First-principles data

Calculations on Cu2ZnSnSe4 in Pmm2, #25 (temperature: 600, doping: 20) with r²SCAN yield a dual-sign Seebeck coefficient at 600 K of -31 μV K⁻¹.
Calculations on rock-salt LaSb in Fm-3m with r2SCAN+rVV10 yield an isochoric thermal pressure coefficient γ_V at room temperature from r²SCAN of 1.59 MPa/K.
With r²SCAN, we obtain for Ra3Ba2Ge3 in I4cm, #108 a V/N of 40 Å³/atom.
Calculations on Ca3In2P4 in Pnnm, #58 with G0W0 with spin-orbit coupling yield a calculated bandgap of 1.7 eV.
With a calculation of effective masses (r2SCAN on HSE06's structure, without spin-orbit coupling), we obtain for rock-salt ZnO in Fm-3m an averaged hole mass from the r2SCAN meta-GGA of 0.95 m_0, a conduction-band density of states effective mass of 0.22 m_0, a lightest principal electron mass of 0.22 m_0, an effective electron mass m_n* in the direction of largest mass of 0.22 m_0, an energy separation to the next conduction band at the CBM of 5.00 eV and a hole density-of-states effective mass of 9.13 m_0. As measured, ZnO (hexagonal, P63mc) has an electron mass of 0.27 m_e (300 K). As measured, ZnO (wurtzite, P63mc) has a hole mass of 0.59 m_e (single value).
Calculations on LaBi3O4S2 in Pc with r²SCAN yield a ΔE_f of -1.6 eV per atom.
With r²SCAN, we obtain for CsRb(OCN)2 in Pma2, #28 a density of 3.17 g/cm^3 and a cohesive energy (E_coh) of 5.07 eV per atom.
With r2SCAN+rVV10, we obtain for TlScS2 in P63/mmc, #194 a V/N of 23 Å³/atom.